- α-cristobalite SiO2(101) with 4.9 single silanols per nm², band of the Hf-O stretch of OH bonded to Hf (the 3rd highest in wavenumber of 3 such; 2 modes per cell) at the reacting site before the step Hf-O-H* + HfCl4 → Hf-O-HfCl3* + HCl (earlier: HfCl4 binds at O-H and loses Cl as HCl, then H2O replaces the grafted group's Cl with OH, releasing HCl (three times)), 1.6 nm² cell: rev-vdW-DF2 (remark: not checked against measurements) surface-normal component of the infrared intensity per cell 5.6 km/mol
- otherwise H-covered Si(001)-2×1, band of the wag of BH2 bonded to Ge and Si (mixed with the Ge-B stretch of BH2 bonded to Ge and Si; bend of SiH bonded to B and two Si; the lower in wavenumber of 2 such; one mode per cell) at the reacting site after the step BH3(g) → BH2* + H* (at the two atoms of one dimer (bare Si and bare Ge)), 2.4 nm² cell: r2SCAN+rVV10 (remark: not checked against measurements; this method's intensities are noisy on Si and Ge, and weak ones by twofold or more; the product may have lower forms) surface-normal component of the infrared intensity per cell 0.4 km/mol